Computed values

zircon-type HfSiO4, N atom occupying an O lattice site (NO), charge +3, spin 1, about C1 symmetry by DD-PBE0 on HSE06 geometries (remark: this charge is never the stable one; a lower, rearranged state exists) → net spin on all the Hf atoms 0.02 electrons, net spin on all the N atoms 1.51 electrons, net spin on all the O atoms 0.46 electrons, net spin on all the Si atoms 0.02 electrons